DFT results

compound, space group, system, method, remark, surface formation energy [J/m2]
Zr4AlGe7 (116), I-4m2, -, r²SCAN, -, 1.41
YCrO3, Pnma, (301) surface, r²SCAN, may be polar, 1.88
orthorhombic perovskite HoGaO3 (121), -, -, r²SCAN+rVV10, -, 1.75
SnGe3, P-4m2, (111) surface, r²SCAN, -, 0.93
SrPd2Zn2 (102), I4/mmm, -, r²SCAN, -, 1.00
Ag2ZnSiSe3S (11-1), Cm, -, r²SCAN, perhaps lowered by a distortion, 0.35
Y2Fe3Al (01-15), R-3m, -, r²SCAN, -, 1.47
B2 HfCo, Pm-3m, (110) surface, r²SCAN, -, 2.24
ErMnAl (001), Imma, -, r²SCAN, -, 1.57
Y3VO6 (11-20), R-3, -, r²SCAN, -, 1.41
Cu3Mg2AsO6 (11-20), R-3c, -, r²SCAN, -, 1.00
Ba2MgSi2O7, C2/c, (110) surface, r²SCAN+rVV10, -, 0.91
Hf2S, P63/mmc, (10-10) surface, r²SCAN, -, 1.84
Ta3MnFe8 (0001), R3m, -, r²SCAN, -, 2.64
Cu5Sn, C2/m, (001) surface, r²SCAN, -, 1.18
HfCu4Cd (211), F-43m, -, r²SCAN, -, 1.89
AgMg2InSe4 (001), Cm, -, r²SCAN, -, 0.42
Mg2CdZnO4 (120), Pmn21, -, r²SCAN, -, 1.22
wurtz-stannite Cu2ZnSiS4 (120), -, -, r²SCAN, -, 0.33
Pd3P2S8 (0001), P-3m1, -, r²SCAN+rVV10, -, 0.20
Na7Tl (110), Fm-3m, -, r²SCAN, perhaps lowered by a distortion, 0.24
Y8TiN6 (2-1-13), R-3, -, r²SCAN, -, 1.14
Sc2SbSe (001), Pmmn, -, r²SCAN, -, 0.75
Er5Pt2Tl4 (120), Pbam, -, r²SCAN, -, 1.11
zircon ThGeO4 (100), -, -, r²SCAN, -, 0.86
In4As3Te (102), I-42m, -, r²SCAN+rVV10, -, 0.49
gamma-nitrogen (N), -, (102) face, r²SCAN+rVV10, -, 0.05
AgPb4, Ccce, (010) surface, r²SCAN, -, 0.27
antiperovskite Er3TlC (210), -, -, r²SCAN, -, 1.64
Mn5B6, Cmmm, (151) surface, r²SCAN, -, 2.47
FeIn3 (212), P42/mnm, -, r²SCAN, -, 0.75
HfZr2C2, C2/c, (131) surface, r²SCAN, -, 1.90